Calculations on orthorhombic CrAs2 (Pnnm) (90° spiral magnetic order) with HSE06 hybrid DFT yield a largest local magnetic moment (spin contribution) of 2.181 μB.